According to r2SCAN+D3(BJ)-ATM, NaLa2TaS6 (No. 14) (remark: doubtful) has a CBM effective mass of 0.78 m_0.
At the vdW-DF3-opt2 level, RbKZn2P2 (P-3m1) shows a CBM effective mass of 0.12 m_0.
At the DFT-r2SCAN level, In4GaAsP4 (No. 44) shows a CBM effective mass of 0.07 m_0.
At the DFT-r2SCAN level, SrPb2SnTe4 (P4/mmm) shows a CBM effective mass of 0.15 m_0.
At the DFT-r2SCAN level, YScIn2N4 (Pmm2) shows a CBM effective mass of 0.24 m_0.
At the rev-vdW-DF2 level, LuRhF6 (R-3) (remark: doubtful) shows a CBM effective mass of 2.10 m_0.
At the vdW-DF3-opt1 level, HfSeH2 (No. 160) shows a CBM effective mass of 0.31 m_0.
At the DFT-PBEsol level, gallium vanadate (GaVO4) (No. 216) (remark: doubtful) shows a CBM effective mass of 6.20 m_0.
According to DFT-PBEsol, LiLuSeTe (No. 156) has a CBM effective mass of 0.66 m_0.
At the AM05 level, LiTiPdGa (No. 216) shows a CBM effective mass of 2.42 m_0.
According to DFT-HSE06, RbLaIn2Cl6 (R3) has a CBM effective mass of 1.05 m_0.
According to DFT-PBEsol, Sc2InGa2N5 (No. 107) has a CBM effective mass of 0.11 m_0.
According to DFT-r2SCAN, Li2AlInSe4 (No. 82) has a CBM effective mass of 0.30 m_0.
According to r2SCAN+D3(BJ), WMo2S5Se (No. 156) has a CBM effective mass of 0.63 m_0.
According to DFT-PBEsol, Rb2PdSeS (No. 12) (remark: doubtful) has a CBM effective mass of 0.66 m_0.
According to DFT-PBEsol, LiAgGa2S4 (No. 121) has a CBM effective mass of 0.23 m_0.